Formula, Symmetry, Case, Theory, Result
ReO2F3, "P21/c, monoclinic", -, PBEsol0, calculated maximum gap around the Fermi energy 6.043 eV; calculated occupied-unoccupied gap 6.043 eV
HfGa2-type Al2Ti, -, "point defect Hg_Al (next to 6 Al and 6 Ti), 1 in 16", HISS, density of states within about 0.4 eV of the Fermi energy 0.299 states/eV per atom